Simulation summary

Formula  Symmetry  Case  Functional  Remark  Ionization potential [eV]
double perovskite MgLa₂IrO₆  -  (010) slab, d_slab = 8.4 Å  HISS  doubtful: this k-mesh is coarse for a metal  6.0
monoclinic Tl₂ReCl₂Br₄  C2/m  (001) slab, d_slab = 11.8 Å  SCAN+rVV10  not the ground state  6.1
Cd3Zn2SeTe4  Imm2  (010) surface, 6.6 Å film  r²SCAN  -  5.3
α-ZrNCl  Pmmn  sheet, 1 layer  HSE06+D3(BJ)  -  7.2
orthorhombic vanadium oxydifluoride  Imm2  isolated sheet, 1 layer thick  BEEF-vdW  -  7.2
orthorhombic LaCuS₂  Pnma  (100) slab, d_slab = 7.2 Å  HSE06  -  5.7
tetragonal ordered MgS₀.₅Se₀.₅  I4̄2d  (110) slab, d_slab = 12.3 Å  PBEsol+D3(BJ)  -  6.4
orthorhombic ScTaCo₂Bi₂  Pmn2₁  (100) slab, d_slab = 8.6 Å  HSE06  -  4.3
monoclinic Cu₂HfSe₂Te  C2/m  (110) slab, d_slab = 11.5 Å  r²SCAN  -  5.5
trigonal Cd₃S₂Te  P3m1  (112̄0) slab, d_slab = 10.7 Å  HISS+SOC  -  6.0
ordered Cs₀.₈K₀.₂H  -  (112̄0) surface slab, film thickness ~9 Å, plane indexed on the ordered lattice  BEEF-vdW  -  3.3
rhombohedral ordered PbSe₀.₄Te₀.₆  R3̄m  (112̄0) slab, d_slab = 6.7 Å  PBEsol  -  4.4
tetragonal RbMgAgTe₂  I4̄m2  (100) slab, d_slab = 9.0 Å  LDA  -  4.5
trigonal NaPdO₆I  P312  (112̄0) slab, d_slab = 10.3 Å  HLE16  -  8.4
orthorhombic CdNiF₄  Cmmm  (100) slab, d_slab = 10.4 Å  HSE06  -  9.3
Mg2STe  I-42d  (110) surface, 10.7 Å film  r²SCAN  -  6.0